compound  symmetry  system  method  work function [eV]
MoInO<sub>4</sub> (molybdenum indium oxide)  Cmmm  (010) facet, 10.2 Å thick  GAM  4.71